Simulation summary

r²SCAN+rVV10 run on MnBa4As4 (P42/nmc, no. 137) finished: states at the Fermi level per eV per atom of its element (Ba 5d) = 0.18, states at the Fermi level per eV per atom of its element (Mn 3d) = 0.35, states at the Fermi level per eV per atom of its element (As 4s) = 0.012, states at the Fermi level per eV per atom of its element (As 4p) = 0.48
r2SCAN run on In3Yb (Pm-3m, no. 221) finished: states at the Fermi level per eV per atom of its element (Yb 5d) = 0.41, states at the Fermi level per eV per atom of its element (Yb 4f) = 0.44, states at the Fermi level per eV per atom of its element (In 5s) = 0.038, states at the Fermi level per eV per atom of its element (In 5p) = 0.20
r2SCAN run on NiLaC (P42/mmc, no. 131) finished: states at the Fermi level per eV per atom of its element (La 5d) = 0.28, states at the Fermi level per eV per atom of its element (La 4f) = 0.051, states at the Fermi level per eV per atom of its element (Ni 3d) = 0.44, states at the Fermi level per eV per atom of its element (C 2p) = 0.28
r2SCAN run on AuPd4Sr2Ge3 (P-4m2, no. 115) finished: states at the Fermi level per eV per atom of its element (Sr 4d) = 0.38, states at the Fermi level per eV per atom of its element (Pd 4d) = 0.28, states at the Fermi level per eV per atom of its element (Au 5d) = 0.11, states at the Fermi level per eV per atom of its element (Ge 4s) = 0.046, states at the Fermi level per eV per atom of its element (Ge 4p) = 0.62